Computed values

crystal, space group, case, theory, remark, result
Ba₂PmPaS₆, "P2₁/c, #14", -, r²SCAN+rVV10, 4f levels left out, DFT+SOC formation energy -2.301 eV/atom
beta-Li₃PO₄, -, "zinc atom occupying a lithium lattice site, 4b site (0.25, 0.33, 0.5), under growth conditions most favorable to the defect", r²SCAN with HSE06 band edges, further charges may be stable, formation energy ΔEf with the Fermi level at the center of the bandgap 0.51 eV
SrIrO₃, "R-3c, #167", -, r²SCAN, -, modulus of rigidity 68.4 GPa; Young modulus 183 GPa; Poisson coefficient 0.34; elastic anisotropy (universal index) 0.21
Al2WO6, P42/mnm, "neutral W vacancy, W-rich", r²SCAN, -, formation energy without structural relaxation 18.29 eV
Ba₄B₂ON₄, "Cmce, #64", "europium atom occupying a barium lattice site, 8f position, fractional coordinates 0, 0.19, 0.31, synthesis conditions most favouring the defect", r²SCAN with HSE06 band edges, further charges may be stable, formation energy ΔEf with the Fermi level at the center of the bandgap 0.39 eV
ZnO, -, zinc self-interstitial, r²SCAN with HSE06 band edges, further charges may be stable, (+/0) donor level above the valence band 2.49 eV
Mg₂CrRh₉, "P4/mmm, #123", -, r²SCAN with spin–orbit coupling, -, orbital contribution to the Cr magnetic moment with spins oriented along the c axis 0.021 Bohr magnetons; chromium orbital moment m_orb for S ∥ a 0.015 Bohr magnetons
B-Ta2O5, C2/c, "interstitial Fe, in the growth that favours it most", r²SCAN with HSE06 band edges, further charges may be stable, defect formation energy of the +4 charge state for EF at the valence band edge -9.66 eV; defect formation energy of the +3 charge state for EF at the valence band edge -8.53 eV; defect formation energy of the +1 charge state for EF at the valence band edge -2.02 eV; defect formation energy of the 0 charge state for EF at the valence band edge 2.14 eV
MnZn15, P-6m2, -, r²SCAN with spin–orbit coupling, -, orbital contribution to the Mn magnetic moment with spins oriented along the c axis 0.013 Bohr magnetons; manganese orbital moment m_orb for S ∥ a 0.011 Bohr magnetons
Mg₅PdAu₂Sn₂, "P4/mbm, #127", -, r²SCAN, -, Au quadrupolar coupling constant CQ (absolute value) 151 MHz; highest nuclear quadrupole resonance frequency of gold 76.1 MHz
MnCo4Zn2, Cmmm, -, r²SCAN with spin–orbit coupling, -, orbital contribution to the Mn magnetic moment with spins oriented along the c axis 0.019 Bohr magnetons; manganese orbital moment m_orb for S ∥ a 0.019 Bohr magnetons
Co₀.₆₅Zr₀.₁₇Si₀.₁₈ amorphous alloy, -, -, r²SCAN, a learned potential made the glass; the density missed its lab check, mean coordination by solid-angle shells 12.230; mean bond length by solid-angle shells 2.624 Å
PbHg₂O₄, "C2/m, #12", -, r²SCAN, -, principal component of the electric field gradient at the mercury site -51.4 ×10²¹ V/m²; Hg-site field-gradient asymmetry parameter 0.20; Hg quadrupolar coupling constant CQ (absolute value) 481 MHz; highest nuclear quadrupole resonance frequency of mercury 242 MHz
MgB2C2, Cmce, interstitial B, r²SCAN with HSE06 band edges, further charges may be stable, unpaired electron count at charge -1 0.00; unpaired electron count at charge -2 1
Pnma YF₃(010)/Fd-3m C(110), -, -, r²SCAN+rVV10 with HSE06 band edges, -, valence band discontinuity ΔEv (positive if higher in the film) -4.21 eV; conduction band discontinuity ΔEc (positive if higher in the film) 0.79 eV
stannite-type CuZn₂GaSe₄, -, -, GW (G₀W₀@r²SCAN), -, calculated band gap 1.9 eV
Al₃O₃N, "R-3m, #166", "sulfur atom occupying a nitrogen lattice site, defect formation energy minimized over growth conditions", r²SCAN with HSE06 band edges, -, defect formation energy of the +1 charge state for EF at the valence band edge -1.21 eV
Ba₄GdMn₃O₁₂, "R-3m, #166", -, HSE, -, magnitude of the largest Gd magnetic moment within atomic spheres 6.88 Bohr magnetons; magnitude of the largest Mn magnetic moment within atomic spheres 2.70 Bohr magnetons; magnitude of the largest O magnetic moment within atomic spheres 0.13 Bohr magnetons
monoclinic BaCO3, P21/m, at 300 K, r²SCAN, -, wavenumber below which modes carry 90% of the heat in a polycrystal with 100 nm grains 136 1/cm
RbCoH₃, "P6₃/mmc, #194", -, r²SCAN, -, principal component of the electric field gradient at the cobalt site 0.74 ×10²¹ V/m²
Ag(001) on Sr-terminated SrMoO₃(001), -, -, r²SCAN+rVV10, -, equilibrium interface separation deq 2.94 Å
MnRhPt₂, "P4/mmm, #123", -, r²SCAN, -, principal component of the electric field gradient at the rhodium site -0.83 ×10²¹ V/m²
Pd₄Pt₄Au, "I4/mmm, #139", -, r²SCAN, -, spin wave stiffness D 571 meV Å²; Aex 4.9 pJ/m
ZrCoAu, "Cmcm, #63", 197Au Mössbauer parameters, r²SCAN, -, Au quadrupole splitting -2.46 mm/s; principal component of the electric field gradient at the gold site -23.2 ×10²¹ V/m²; Au-site field-gradient asymmetry parameter 0.01
VNiPt, "Pmmm, #47", -, r²SCAN, -, principal component of the electric field gradient at the platinum site 10.9 ×10²¹ V/m²; Pt-site field-gradient asymmetry parameter 0.71
Bi₈AuAsCl₉, "P2₁/c, #14", 197Au Mössbauer parameters, r²SCAN+rVV10, -, Au quadrupole splitting -2.65 mm/s; principal component of the electric field gradient at the gold site -25.0 ×10²¹ V/m²; Au-site field-gradient asymmetry parameter 0.03
K₂ThBr₈, "C2/m, #12", -, r²SCAN+rVV10 shifted to the HSE06 gap, -, theoretical maximum power conversion efficiency of a 0.5 μm thick solar cell from direct absorption 0.7 %
FePt₉Ga₂, "P4/mmm, #123", -, r²SCAN with spin–orbit coupling, -, iron orbital moment m_orb for S ∥ a 0.052 Bohr magnetons; μ_orb of Fe (spins ∥ b) 0.058 Bohr magnetons
Ba₂AsTe₄, "P2₁/m, #11", -, r²SCAN+rVV10, -, elastic stiffness constant C15 -1.2 GPa
La12Co6Te, Im-3, -, r²SCAN with spin–orbit coupling, -, magnetocrystalline anisotropy energy per unit volume 0.085 MJ/m³; magnetocrystalline anisotropy energy 0.048 meV per magnetic atom
MnRh4Ir, Cmmm, 193Ir Mössbauer spectrum, r²SCAN, -, Ir quadrupole splitting -0.98 mm/s; principal component of the electric field gradient at the iridium site -6.32 ×10²¹ V/m²; Ir-site field-gradient asymmetry parameter 0.22
HfO2, Pca21, "Fe on Hf's site, in the growth that favours it most", r²SCAN with HSE06 band edges, -, defect formation energy of the -3 charge state for EF at the valence band edge 12.49 eV; defect formation energy of the -4 charge state for EF at the valence band edge 18.07 eV